Compound, Symmetry, System, Theory, Result
Ni2GeSi, P21/m, neutral Ni vacancy, DFT (r2SCAN), vacancy-induced change in total magnetic moment 0.00 μB
KBaNi4P4, "Cmmm, no. 65", -, DFT (r2SCAN), density 4.86 g cm⁻³; energy relative to competing phases 8 meV/atom; cohesive energy per atom 4.24 eV per atom; density of states at the Fermi energy 0.53 per eV per atom